Q: What does collision-limit rate theory on r2SCAN-D4//ωB97X-D3(BJ) give for gas-phase SiH₂Cl₂ activation by Ni(CO)₃ through oxidative addition to yield NiH(SiHCl₂)(CO)₃ (remark: the same calculation in ωB97M-V missed its lab check on rates; no saddle was found, and the real rate may be far lower; may be far slower at low pressure; the bond is only partly broken in the product)?
A: The log10 of an upper bound on the rate constant in cm³ molecule⁻¹ s⁻¹ (100 °C, high-pressure limit) is -9.7, the log10 of an upper bound on the rate constant in cm³ molecule⁻¹ s⁻¹ (200 °C, high-pressure limit) is -10.3, the log10 of an upper bound on the rate constant in cm³ molecule⁻¹ s⁻¹ (300 °C, high-pressure limit) is -10.8 and the log10 of an upper bound on the rate constant in cm³ molecule⁻¹ s⁻¹ (400 °C, high-pressure limit) is -11.3.

Task: estimate the r2SCAN-D4//ωB97X-D3(BJ) result for the gas-phase dissociation InH2(SMe) → InH(SMe) + H (remark: not checked against measurements).
Answer: bond dissociation energy at 0 K 2.86 eV

Q: What does GGA-PBEsol give for the band of the symmetric C-H stretch of CH3 bonded to Si (3 modes per cell) at the reacting site after the step Ge-H* + SiMe3(NMe2) → Ge-SiMe3* + HNMe2 on hydrogen-terminated germanium (100)-(2×1) with one hydrogen atom at each end of every dimer (1.3 nm² supercell) (remark: not checked against measurements; the product may have lower forms)?
A: The infrared intensity (per cell, field normal to the surface) is 5.5 km/mol.

Task: estimate the optB88-vdW//r2SCAN+rVV10 result for the reaction [C4H9O3P]H* + Ru(EtCp)(dmpd) → [C4H9O3P]Ru(EtCp)* + Hdmpd (Ru(EtCp)(dmpd) = (2,4-dimethylpentadienyl)(ethylcyclopentadienyl)ruthenium) at a full inhibitor layer of butylphosphonic acid (bound by BuPO3H2 + OH* → PC4H10O3* + H2O; 3.4 per nm²) on amorphous SiO2 with 4.1 OH per nm² (1.45 nm² cell) (remark: not checked against measurements; a higher saddle may lie on the way; an unconfirmed saddle; one patch of a glass that a learned potential made; the slab has a lower form).
Answer: transition-state energy (relative to the separated reactants) 0.43 eV and activation barrier (from the adsorbed state) 1.61 eV

Q: What does r²SCAN give for an O atom (neighbours Ga at 1.85 Å (which has 4 O), Zn at 2.05 Å (5 O), In at 2.24 Å (6 O); 3.04 Å from the defect) at an O vacancy (charge +1; the missing O was bonded to 1 In and 2 Ga; nearest metals Ga at 1.7 Å, In at 2.1 Å, Ga at 2.3 Å, Ga at 3.2 Å and Ga at 3.7 Å) in a-In–Ga–Zn–O with cation ratio In:Ga:Zn = 2:3:1 (remark: not checked against measurements; a learned potential made the glass; this form is never the stable one in HSE06)?
A: The isotropic ¹⁷O hyperfine coupling is -54.0 MHz, the principal ¹⁷O hyperfine value (smallest in size) is -45.2 MHz, the principal ¹⁷O hyperfine value (middle in size) is -45.4 MHz and the principal ¹⁷O hyperfine value (largest in size) is -71.4 MHz.

Q: What does PBEsol on HSE06 geometries give for a vacancy of Si in ZrSiO4 (space group I41/amd) (charge -1, spin 1/2, about C1 symmetry, nucleus: Zr with 8 O at 2.10 to 2.28 Å, 3.1 Å from the atom with the most spin) (remark: the state is in doubt; the isotropic part is numerically unsure by about 3 MHz; the isotropic part lacks core polarization)?
A: The isotropic ⁹¹Zr hyperfine coupling a is 3.56 MHz.

Task: estimate the one-shot HSE06 on r2SCAN+rVV10 orbitals and geometries result for a free-standing (-111) film of 5 cation layers cut from monoclinic (P21/c) ZrO2 (with 2 × (O replaced by NH) on each face per 44 Å² cell) (remark: not checked against measurements).
Answer: surface energy (mean of both faces, relative to the crystal and free NH3 and H2O at 0 K) 1.73 J/m2, energy relative to the bulk monoclinic (P21/c) phase and free NH3 and H2O at 0 K 478.4 meV per cation and energy change from the bare film (per O replaced by NH, taking up NH3 and giving off H2O, negative if favorable) 0.947 eV

Q: What does LAK on r2SCAN geometries give for an O atom (bonded to 1 In, 1 Ga and 1 Zn; 3.74 Å from the defect) at interstitial H (charge -1; as H on metal; nearest metals In at 1.8 Å, Ga at 2.8 Å, In at 3.1 Å, In at 3.1 Å and Zn at 3.2 Å) in low-density amorphous InGaZnO₄ (4.75 g/cm³) (remark: such values missed their lab check; a learned potential made the glass; usually not the lowest form at this charge)?
A: The quadrupole coupling C_Q of ¹⁷O is 5.03 MHz.

Task: estimate the r²SCAN result for an O atom (bonded to 2 Ga and 1 Zn at 1.86 to 1.98 Å) in amorphous GaZnO_x (Ga/Zn = 2/1) (quenched sample no. 1, free of defects) (remark: such values missed their lab check; a learned potential made the glass).
Answer: quadrupole coupling C_Q of ¹⁷O 3.67 MHz and field-gradient asymmetry η 0.65

Q: What does ωB97M-V//ωB97X-D3(BJ) give for the C₂F₂ + H dissociation channel of the isolated CHF=CF molecule (parent molecule: 1,2-difluorovinyl radical) (remark: not checked against measurements)?
A: The bond dissociation energy at 0 K is 2.67 eV.

Task: estimate the rev-vdW-DF2 result for N₂O* on CO-precovered Ru(0001), 7.9 CO nm⁻² (1.02 nm² surface supercell).
Answer: net Bader charge on the adsorbate -1.09 e, work function change on adsorption 0.18 eV and highest harmonic wavenumber of the adsorbate 880 cm-1

Task: estimate the ωB97M-V without VV10//ωB97X-D3(BJ) result for gaseous ReH4 (name: rhenium tetrahydride).
Answer: dipole moment 0.00 D

Task: estimate the LC-ωPBE-D3(BJ)/SMD//B3LYP-D4 result for the aqueous cleavage of the Ti-N bond of Ti(OH)3-NHTi(OH)3 (a cluster model of the oxidised surface of a nitride of Ti) by two HF (3 extra explicit H2O, [preassociated etchant] = 1 M, via initial coordination of the entering group to the metal) (remark: this method missed its lab check; the change with temperature is unreliable; rough, as its top isn't a saddle; the metal has fewer neighbors than in many solids, so may react far more easily than its film; the metal may hold too few waters; ωB97M-V's barriers on metals are below measured ones; forms with a further bridge, which can be much lower, were left out).
Answer: log10 of the Eyring rate per bond in s⁻¹ (80 °C, 1 mol/L of preassociated etchant) 6.3

Q: What does ωB97M-V/C-PCM//B3LYP-D4 give for the wet-etch step in which H₃PO₄ and H₃O⁺ in water jointly break the Si-O bond of the SiO₂ cluster model Si(OH)₂F-OSi(OH)₃ (associative route in 1 M pre-associated etchant with 3 extra explicit solvent waters) (remark: this method missed its lab check; the change with temperature is unreliable)?
A: The log10 of the Eyring rate per bond in s⁻¹ (80 °C, 1 mol/L of preassociated etchant) is 1.7 and the log10 of the Eyring rate per bond in s⁻¹ (160 °C, 1 mol/L of preassociated etchant) is 1.6.

Task: estimate the transition-state theory on ωB97M-V//PBE0-D3(BJ) result for the gas-phase reaction Hf(MeCp)2Me(OMe) + H2O → Hf(MeCp)Me(OH)(OMe) + MeCpH (remark: not checked against measurements; the barrier from the reactants' complex may be much higher).
Answer: log10 of the rate per molecule in s⁻¹ under 100 Pa of the co-reactant (200 °C) -6.9, log10 of the rate per molecule in s⁻¹ under 100 Pa of the co-reactant (300 °C) -5.3 and log10 of the rate per molecule in s⁻¹ under 100 Pa of the co-reactant (400 °C) -4.2

Q: What does RPBE//r2SCAN+rVV10 give for the etch step *Hf + *NH2 + HF(g) + H2O(g) → *Hf-F + H2O(g) + NH3(g) (HF turning NH2 into NH3, with H2O as the proton's relay) on aminated m-HfO₂(001) with 3.8 bridging NH₂ and 3.8 bridging OH per nm² (surface unit cell of 1.06 nm²) (remark: not checked against measurements; a better way to the gas may need less; the surface is metastable, as it has a lower form)?
A: The desorption energy of both gaseous products is 0.57 eV.